ωB97M-V//r2SCAN+rVV10 run on SnF4 (001), reaction Sn* + 4 F* + 2 H(Me2amd)(g) → Sn vacancy + SnF2(Me2amd)2(g) + 2 HF(g) (Me2amd = N,N'-dimethylacetamidinate) at a top Sn atom (originally bonded to 6 F), 1.65 nm² cell (remark: r2SCAN+rVV10 missed its lab check on which materials etch) finished: overall reaction energy per removed atom = 3.56 eV
r2SCAN-D4//ωB97X-D3(BJ) run on polar dissociation of an isolated Fe(OAc)3 molecule to Fe(OAc)2⁺ and OAc⁻ by electron impact (remark: not checked against measurements) finished: E_th (thermochemical, 0 K) = 7.78 eV
r²SCAN run on diamond cubic Si (Fd-3m), antimony on a lattice site complexed with antimony on a lattice site, net spin 0 μB at charge +2 and 1 μB at charge +1 (remark: the pair isn't bound at some charges; depends on the cell's size) finished: total mass-weighted distortion ΔQ (+2/+1) = 0.34 amu^½ Å, maximum displacement of any atom between the q = +2 and q = +1 geometries = 0.02 angstrom
r²SCAN run on amorphous In-Ga-Zn oxide (In:Ga:Zn = 1:4:1), O atom (bonded to 3 Ga; 3.74 Å from the defect) at interstitial H (charge +1; as a hydroxyl; nearest metals Ga at 2.3 Å, Ga at 2.6 Å, In at 2.7 Å, Zn at 3.0 Å and Ga at 3.2 Å) (remark: not checked against measurements; a learned potential made the glass; without the cell's charged background, about 0.2 eV higher per unit of positive charge; with the core hole its sign may differ) finished: O 1s XPS binding energy shift (initial-state approximation) referenced to the mean of all O sites in the defect-free film = 0.31 eV, O 1s binding energy shift in the initial-state approximation, relative to the same atom without the defect = 0.24 eV
harmonic transition-state theory on optB88-vdW//rev-vdW-DF2 run on elementary step NH3* → NH2* + H* over Ru(10-15) in the presence of 1.8 adsorbed PhEt molecules per nm², 1.69 nm² cell, PhEt: ethylbenzene (remark: the same calculation in rev-vdW-DF2 missed its lab check on clean surfaces' barriers; any barrier to entering the layer is left out) finished: log10 of the reactive sticking coefficient at 300 °C, neglecting site blocking by the layer = -2.0
a mean-field microkinetic model on r2SCAN+rVV10//rev-vdW-DF2 (worse than guessing on published processes) run on thermally activated ALD of Ir on the (211) face of iridium by dosing (buta-1,3-diene)(cyclopentadienyl)iridium and then NH3, doses: 10 Pa for 2 s then 100 Pa for 10 s, with 5 s purges (remark: this model missed its lab check; every site acts as a step edge in the model; the precursor already loosens a ligand as it lands; the model has no sink for the precursor's carbon, so any that stays limits growth; self-limited growth, with solid C favoured; not yet steady) finished: net Ir gain per ALD cycle at a substrate temperature of 200 °C = 0.26 atoms/nm²
r²SCAN run on interstitial H near the interface of SiO2 on the polar faces of 4H-SiC (model 3), 5.0 Å into the amorphous SiO2 from interface 1, the Si face, (0001), of 4H-SiC against SiO2, bonded to 1 O at charge +1, bonded to 1 Si at charge -1 (remark: one site in one model; a metastable level in HSE06; the same calculation in HSE06 missed its lab check) finished: thermodynamic transition level ε(+1/0) relative to the 4H-SiC valence band maximum = 2.13 eV, thermodynamic transition level ε(0/-1) relative to the 4H-SiC valence band maximum = 1.01 eV
rev-vdW-DF2 run on SiH2I2 adsorbed on Si-terminated PtSi(011) (axes b < a < c) precovered with 3.8 CH3 per nm², 1.58 nm² cell finished: Bader net charge Q_ads = 0.00 e, work function change upon adsorption, ΔΦ = 0.06 eV, top harmonic vibrational frequency of the adsorbed species = 2179 cm⁻¹
HSE06 on r2SCAN geometries run on amorphous In-Ga oxide (In:Ga = 2:1), In atom (bonded to 6 O at 2.08 to 2.36 Å) (the lower in coupling of 2 such), defect-free, quenched sample 4 (remark: such values missed their lab check, which had only other elements; a learned potential made the glass) finished: ¹¹⁵In C_Q = -169 MHz
ωB97M-V/SMD//B3LYP-D4 run on second transition state in the aqueous cleavage of the Zr-O bond of Zr(OSiH3)2(OH)-OSiH3 (a cluster model of Zr silicate) by HF, 3 further explicit waters, etchant at 1 mol/L, a path on which the metal first binds the new group; at this point: 2 H transfers finished: WBI of the Zr–O bond to the leaving group = 0.41, IAO charge on the central Zr atom = 1.76 e, IAO charge q(O) of the leaving atom = -0.94 e
harmonic transition-state theory on optB88-vdW//rev-vdW-DF2 run on the reaction Zr(MeCp)2(CH3)* → Zr(MeCp)2* + CH3* on Al-terminated D023-ZrAl3(110) (remark: the same calculation in rev-vdW-DF2 missed its lab check on barriers) finished: decadic logarithm of the forward rate coefficient in s⁻¹ at 200 °C = 6.3, decadic logarithm of the forward rate coefficient in s⁻¹ at 300 °C = 7.5, decadic logarithm of the forward rate coefficient in s⁻¹ at 400 °C = 8.3, 300 °C reverse rate constant per site at unit coverages, log10(k/s⁻¹) = 5.5
LAK with a full core hole on r2SCAN geometries run on a-InGaZnO (In:Ga:Zn = 2:1:3), O atom (neighbours Ga at 1.87 Å (which has 5 O), Zn at 1.97 Å (4 O), In at 2.18 Å (6 O), In at 2.49 Å (6 O)), defect-free, quenched sample 6, 1 eV broadening, energy scale calibrated to ZnO's measured peak (remark: not checked against measurements; a learned potential made the glass) finished: peak absorption cross section at the oxygen K edge (1st peak out of 5) = 0.77 Mb, absolute height of the 2nd of 5 peaks in the oxygen K-edge absorption spectrum = 0.70 Mb, σ_abs at the 3rd of 5 O K-edge peaks = 0.61 Mb, σ_peak (O K-edge, peak 4 of 5) = 0.57 Mb, σ_peak (O K-edge, peak 5 of 5) = 0.45 Mb
HSE06 run on α-Al2O3 (R-3c), Ca on Al's site next to Zn on Al's site, charge -1, spin 1/2, about C1 symmetry, nucleus: O with 2 Al at 1.84 to 1.90 Å, 1 Zn at 2.04 Å and 1 Ca at 2.12 Å, 2.2 Å from the atom with the most spin finished: ¹⁷O HFC principal value A_ii (lowest in magnitude) = 0.39 MHz, ¹⁷O HFC principal value A_ii (second largest in magnitude) = -0.56 MHz, ¹⁷O A-tensor eigenvalue of largest magnitude = -211 MHz, core-polarization contribution to the ¹⁷O isotropic hyperfine coupling constant = 58.8 MHz
optB88-vdW//rev-vdW-DF2 run on cyclo[CH2CH2CH2CHCH](ads) → cyclo[CH2CH2CHCHCH](ads) + H(ads) over Al-terminated Ni2Al3 (10-11) (remark: not checked against measurements) finished: reaction energy relative to isolated adsorbed species, without coadsorbate interactions = -0.07 eV
LAK on r2SCAN geometries run on cubic BN (F-43m) containing 1.3×10²¹ cm⁻³ substitutional Si on N sites (1.56% site fraction), periodic array of neutral dopants, at the undoped r2SCAN lattice, site symmetry 3m, no spin-orbit coupling (remark: not checked against measurements; another form is close in energy, and other methods may prefer it) finished: calculated mean energy of the second-lowest minority-spin Si p level in the gap (above the valence band edge) = 2.70 eV, calculated bottom of the second-lowest minority-spin Si p level in the gap (above the valence band edge) = 2.56 eV, calculated top of the second-lowest minority-spin Si p level in the gap (above the valence band edge) = 2.91 eV, filling of the second-lowest minority-spin Si p level in the gap = 0.0 %, share on Si of the second-lowest minority-spin Si p level in the gap = 27 %
HSE06 run on zinc-blende GaAs, gallium-on-arsenic antisite defect, net spin 3 μB at charge +1 and 2 μB at charge 0 (remark: the spin is unsure; from an extrapolated curve; such barriers missed their lab check, and real ones can be far lower) finished: classical activation energy for electron capture at charge +1, from the CC diagram = 0.63 eV
HSE06 ΔSCF on r2SCAN+rVV10 geometries run on β-Si3N4(0001) with 6.0 NH2 and 6.0 NH per nm², C atom (in a molecule with no bond to the surface; bonded to 4 C) of intact adsorbed tBuCOOH, coverage 0.67 per nm² (remark: its lab check passed, but had no case like this) finished: C 1s binding energy (referenced to the vacuum level of the adsorbate-free surface, calibrated to one measured line) = 289.65 eV
r2SCAN ΔSCF run on amorphous In-Zn-O with In:Zn = 1:5, Zn atom (with a share of the trapped electrons; neighbours O at 1.96, 1.96 and 2.13 Å; nearest metal In at 2.61 Å; 4.0 Å from the defect) at interstitial H (charge -1; as a hydroxyl; nearest metals Zn at 2.3 Å, Zn at 2.3 Å, Zn at 2.5 Å, Zn at 2.5 Å and In at 2.6 Å) (remark: not checked against measurements; a learned potential made the glass; it may ionize in a larger cell; metals trap two of the electrons, and in HSE06 such forms are almost never as stable as charge +1; without the cell's charged background, about 0.2 eV higher per unit of positive charge) finished: Zn 2p BE shift vs. mean Zn BE of the defect-free film = 0.11 eV
harmonic transition-state theory on r2SCAN+rVV10//rev-vdW-DF2 run on CO* → C* + O* step on the Ni/Si-terminated NiSi(111) surface at a CO precoverage of 8.6 per nm², 1.16 nm² cell (remark: the same calculation in rev-vdW-DF2 missed its lab check on clean surfaces' barriers; the layer rearranges into a higher form than its reference, and a lower one may exist; the barrier may be far too high, as the path may not begin at the reactant's lowest pose; the surface itself rearranges) finished: decadic logarithm of the forward rate coefficient in s⁻¹ at 200 °C = -1.7, decadic logarithm of the forward rate coefficient in s⁻¹ at 300 °C = 0.8, decadic logarithm of the forward rate coefficient in s⁻¹ at 400 °C = 2.5
rev-vdW-DF2 run on bare (111)-oriented Cu, band of the rock of CH3 bonded to C (mixed with the C-C stretch of CH3 bonded to C; one mode per cell) at the reacting site after the step EtSH → SEt* + H* (EtSH dissociates at a bond to H), 0.9 nm² cell (remark: not checked against measurements; the product may have lower forms) finished: integrated IR absorption intensity per cell, polarised along the surface normal = 2.5 km/mol
LAK on r2SCAN geometries run on amorphous Ga-Zn-O with Ga:Zn = 1:1, O atom (bonded to 2 Ga and 1 Zn; 2.69 Å from the defect) at interstitial H (charge +1; as a hydroxyl; nearest metals Zn at 2.2 Å, Ga at 2.3 Å, Zn at 2.4 Å, Zn at 2.6 Å and Ga at 2.6 Å) (remark: such values missed their lab check; a learned potential made the glass) finished: ¹⁷O quadrupolar coupling constant C_Q = 5.82 MHz
HSE06 run on P42/nmc tetragonal Hf0.5Zr0.5O2 containing 3.12% yttrium and 3.12% phosphorus on the metal sites, stress-free, one quasi-random Hf15Zr15YPO64 cell (remark: not checked against measurements) finished: shortest pseudocubic lattice parameter = 5.074 angstrom, intermediate-length cell edge in the pseudocubic setting = 5.078 angstrom, largest pseudocubic lattice parameter = 5.193 angstrom
PBEsol on r2SCAN geometries run on Mo3Al (Pm-3n), In on Al's site, rich limits set by the pure elements or spontaneous vacancies, ignoring other compounds (remark: not checked against measurements) finished: defect formation energy of dissolved In, Mo-rich chemical potentials, bulk In reference = 0.65 eV, defect formation energy of dissolved In, Al-rich chemical potentials, bulk In reference = 1.60 eV
rev-vdW-DF2//r2SCAN+rVV10 run on CoF2 (110), reaction Co* + F* + Al(CH3)3(g) → Co(CH3)* + AlF(CH3)2(g) at a top Co atom (originally bonded to 5 F), 1.25 nm² cell (remark: not checked against measurements; its electronic state is in doubt) finished: ligand uptake energy (negative = exothermic) = -0.15 eV
HSE06 run on ZrSiO4 (I41/amd), Re on Si's site (remark: a further charge may be stable) finished: most positive stable charge = 3 e
r2SCAN on r2SCAN+rVV10 geometries run on pristine Cu2O (111) facet, C atom (bonded to O and Mo, and to Cu of the surface) of intact adsorbed Mo(CO)6, coverage 0.81 per nm² (remark: another termination may be more stable; the surface is metastable, as it has a lower form; partly dissociated, with a bond stretched by over 18%; includes a rearrangement of the slab; a bond of the surface opens) finished: Bader effective charge of carbon in the ground state = 0.76 e
RPBE//rev-vdW-DF2 run on the reaction CHCCCHCHO* + O* → CHCCCHCO* + OH* on Rh(100) (remark: not checked against measurements) finished: reaction energy relative to isolated adsorbed species, without coadsorbate interactions = -0.44 eV
DD-PBE0 on HSE06 geometries run on monoclinic ZrO2 (P2_1/c), interstitial hydrogen complexed with lanthanum replacing zirconium, charge -1, spin 1/2, about C1 symmetry, nucleus: Zr with 7 O at 2.06 to 2.28 Å, 3.58 Å from the atom with the most spin (remark: hardly checked against measurements for such a metal; this charge is never the stable one; the orbital term is left out, and may be large; the isotropic part lacks core polarization) finished: ⁹¹Zr anisotropic hyperfine coupling constant b (A∥ = a + 2b) = 0.67 MHz
PBE0-D3(BJ)//ωB97X-D3(BJ) run on the gas-phase dissociative ionization e⁻ + LaCp2H → LaCpH⁺ + Cp + 2 e⁻ (remark: not checked against measurements) finished: E_th (thermochemical, 0 K) = 9.19 eV
TASK run on near-interface Si vacancy in HfO2/Si(001), 0.3 Å into the Si from interface 2, the lower (001) face of Si against HfO2, at a site bonded to 2 O + 2 Si (remark: one site in one model; one charge is only metastable; the defect moves or rebonds away from this site; includes a wider rearrangement of the stack; the same calculation in HSE06 missed its lab check) finished: (+2/+1) charge transition level above the Si VBM = 1.40 eV, (+1/0) charge transition level above the Si VBM = -1.21 eV
ωB97M-V/SMD//B3LYP-D4 run on aqueous-phase Si-N cleavage by HF + H3PO4 in Si(NH2)F2-NHSiH3 (SiN cluster model), 3 further explicit waters, etchant at 1 mol/L, its parts already together, associative path (remark: this method missed its lab check) finished: electronic energy change on forming the reactant complex from the isolated reactants = -30.1 kJ mol⁻¹, ΔE_elec of the first intermediate (adduct) vs. separated reactants = -111.1 kJ mol⁻¹, electronic energy of the second transition state relative to the separated reactants (Si-F forms and 2 H transfers) = -78.3 kJ/mol, ΔE_elec of INT2 (adduct) vs. separated reactants = -117.8 kJ mol⁻¹, E_rel of TS3 (2 H transfers, electronic energy, zero at isolated reactants) = -103.7 kJ mol⁻¹, E_el(INT3, adduct) − E_el(separated reactants) = -193.1 kJ mol⁻¹
r2SCAN + T-matrix and Boltzmann transport run on hexagonal GaN, chromium replacing gallium, neutral, 3 unpaired electrons, 1e20 defects/cm³, averaged over directions (remark: this method missed its lab check; leaves out scattering by the defect's spin or reorientation) finished: phonon thermal conductivity at 300 K with the defect's mass mismatch but unchanged force constants = 213 W/mK, κ_L (300 K, defect IFC perturbation only) = 128 W/mK